Formula & Case & Method & Remark & Result \\
\hline
the gas-phase protolysis SiHCl2CH3 + HCl → SiHCl3 + CH4 & - & CCSD(T)//ωB97X-D3(BJ) & the same calculation in ωB97M-V missed its lab check on activation energies & activation enthalpy at 298 K (from separated reactants, singlet path) 194.2 kJ/mol \\
gas-phase formation of SiH$_2$ClCH$_3$ and CH$_4$ from SiHCl(CH$_3$)$_2$ and H$_2$ by protonolysis & - & ωB97M-V//ωB97X-D3(BJ) & this method missed its lab check on activation energies & activation enthalpy at 298 K (from separated reactants, singlet path) 280.3 kJ/mol \\
the gas-phase ligand exchange Al(CH3)2Cl + BBr3 → Al(CH3)BrCl + BBr2CH3 & - & PBE0-D3(BJ)//ωB97X-D3(BJ) & not checked against measurements & activation enthalpy at 298 K (from separated reactants, singlet path) 3.6 kJ/mol \\
gas-phase formation of SiCl$_3$N(CH$_3$)$_2$ and H$_2$ from SiHCl$_2$N(CH$_3$)$_2$ and HCl by protonolysis & - & r2SCAN-D4//ωB97X-D3(BJ) & the same calculation in ωB97M-V missed its lab check on activation energies & activation enthalpy at 298 K (from separated reactants, singlet path) 128.4 kJ/mol \\
gas-phase abstraction Pt(CH3)2(cod) + NH2 → Pt(cyclo[CH2CH2CHCHCH2CHCHCH])(CH3)2 + NH3 & cod: 1,5-cyclooctadiene & ωB97M-V//ωB97X-D3(BJ) & this method missed its lab check on activation energies & activation enthalpy at 298 K (from separated reactants, doublet path) 17.5 kJ/mol \\
gas-phase protolysis WH2Cp2 + CH3CH(CH3)OH → WH(CH3CH(CH3)O)Cp2 + H2 & - & PBE0-D3(BJ)//ωB97X-D3(BJ) & the same calculation in ωB97M-V missed its lab check on activation energies & activation enthalpy at 298 K (from separated reactants, singlet path) 222.7 kJ/mol \\
gas-phase protolysis Rh(hfac)(CO)2 + CH3CH(CH3)OH → Rh(CH3CH(CH3)O)(CO)2 + Hhfac & Hhfac: hexafluoroacetylacetone (enol), hfac: hexafluoroacetylacetonate & PW6B95-D3(BJ)//ωB97X-D3(BJ) & the same calculation in ωB97M-V missed its lab check on activation energies; a lower saddle may exist & activation enthalpy at 298 K (from separated reactants, singlet path) 134.4 kJ/mol \\
gas-phase protolysis Pt(MeCp)(CH3)3 + CH3CH2OH → Pt(CH3CH2O)(MeCp)(CH3)2 + CH4 & - & ωB97M-V//ωB97X-D3(BJ) & this method missed its lab check on activation energies & activation enthalpy at 298 K (from separated reactants, singlet path) 177.1 kJ/mol \\
homogeneous gas reaction in which Al(CH$_3$)$_2$Cl and SiF$_4$ swap ligands to yield Al(CH$_3$)ClF and SiF$_3$CH$_3$ & - & CCSD(T)//ωB97X-D3(BJ) & not checked against measurements & activation enthalpy at 298 K (from separated reactants, singlet path) 48.0 kJ/mol \\
gas-phase protolysis Nb(N(CH3)2)5 + CH3CH(CH3)OH → Nb(CH3CH(CH3)O)(N(CH3)2)4 + HN(CH3)2 & - & ωB97M-V//ωB97X-D3(BJ) & this method missed its lab check on activation energies & activation enthalpy at 298 K (from separated reactants, singlet path) -21.4 kJ/mol \\
gas-phase formation of GeH$_3$SCH$_3$ and H$_2$ from GeH$_4$ and CH$_3$SH by protonolysis & - & CCSD(T)//ωB97X-D3(BJ) & the same calculation in ωB97M-V missed its lab check on activation energies; its basis overbinds saddles with such heavy atoms, so the barrier is probably too low & activation enthalpy at 298 K (from separated reactants, singlet path) 221.8 kJ/mol \\
gas-phase formation of SiF$_2$(OH)$_2$ and HF from SiF$_3$OH and H$_2$O by protonolysis & - & r2SCAN-D4//ωB97X-D3(BJ) & the same calculation in ωB97M-V missed its lab check on activation energies & activation enthalpy at 298 K (from separated reactants, singlet path) 78.5 kJ/mol \\
Ir(acac)(CO)$_2$(g) + CH$_3$SH(g) → Ir(CH$_3$S)(CO)$_2$(g) + Hacac(g) & Hacac: acetylacetone (enol), acac: acetylacetonate & ωB97M-V//ωB97X-D3(BJ) & this method missed its lab check on activation energies; the saddle lies below the separated products; part of the path wasn't followed, so the barrier may be higher & activation enthalpy at 298 K (from separated reactants, singlet path) 29.9 kJ/mol \\
gas-phase insertion pathway from CrO$_2$Cl$_2$ + SiF$_2$ to CrO$_2$(SiClF$_2$)Cl & - & PW6B95-D3(BJ)//ωB97X-D3(BJ) & the same calculation in ωB97M-V missed its lab check on activation energies & activation enthalpy at 298 K (from separated reactants, singlet path) 7.7 kJ/mol \\
gas-phase protolysis Ni(CH2CHCH2)Cp + CH3CH2OH → Ni(CH3CH2O)Cp + CH3CHCH2 & - & PW6B95-D3(BJ)//ωB97X-D3(BJ) & the same calculation in ωB97M-V missed its lab check on activation energies & activation enthalpy at 298 K (from separated reactants, triplet path) 58.2 kJ/mol \\
homogeneous gas reaction in which GaF$_3$ and SiCl(CH$_3$)$_3$ swap ligands to yield GaClF$_2$ and SiF(CH$_3$)$_3$ & - & PBE0-D3(BJ)//ωB97X-D3(BJ) & not checked against measurements & activation enthalpy at 298 K (from separated reactants, singlet path) -29.8 kJ/mol \\